DFT results

1. VAs₂O₇ (space group #4): r²SCAN+U average frequency weighted by the V partial VDOS 312 cm^-1, average frequency weighted by the As partial VDOS 322 cm^-1, average frequency weighted by the O partial VDOS 467 cm^-1
2. ordered In₀.₈₇₅Al₀.₁₂₅As (space group #216), at 600 K: r²SCAN+rVV10 frequency at 50% cumulative lattice thermal conductivity 32 cm^-1, frequency at 90% cumulative lattice thermal conductivity 71 cm^-1
3. RuPSe (space group #14), at 300 K: r2SCAN meta-GGA lattice thermal conductivity along the a axis within a single 100 nm grain 13 W/(m K), single-grain lattice thermal conductivity κl (b axis, 100 nm grain) 14 W/(m K), single-grain lattice thermal conductivity κl (c axis, 100 nm grain) 14 W/(m K)
4. Sr2SnO2S2 (space group C2/m): r2SCAN meta-GGA per-axis rms displacement of Sr atoms from equilibrium at 298 K 0.094 Å, per-axis rms displacement of Sn atoms from equilibrium at 298 K 0.087 Å, per-axis rms displacement of O atoms from equilibrium at 298 K 0.092 Å, per-axis rms displacement of S atoms from equilibrium at 298 K 0.098 Å
5. CaZr(BO₃)₂ (calcium zirconium borate) (space group #148), valence-band holes: HSE06 + spin-orbit coupling 300 K Seebeck coefficient when doped to 1e+18 carriers per cubic centimeter 708 uV/K, 300 K Seebeck coefficient when doped to 1e+19 carriers per cubic centimeter 510 uV/K, 300 K Seebeck coefficient when doped to 1e+20 carriers per cubic centimeter 315 uV/K, 300 K Seebeck coefficient when doped to 1e+21 carriers per cubic centimeter 145 uV/K
6. ZnIn₂SeS₃ (space group #1): r²SCAN+rVV10 isochoric specific heat capacity (298 K) 0.342 kJ/(kg K)
7. tusionite (MnSn(BO₃)₂): r²SCAN+U ω_max 1383 cm^-1, highest LO phonon frequency at Γ 1383 cm^-1, mean phonon frequency 532 cm^-1, Debye temperature from the mean phonon frequency 1020 K, largest phonon band gap 279 cm^-1, zero-point energy correction 98.9 meV atom⁻¹
8. ZnP₂N₄ (space group #148): r2SCAN meta-GGA per-axis rms displacement of Zn atoms from equilibrium at 0 K 0.039 Å, per-axis rms displacement of P atoms from equilibrium at 0 K 0.036 Å, per-axis rms displacement of N atoms from equilibrium at 0 K 0.050 Å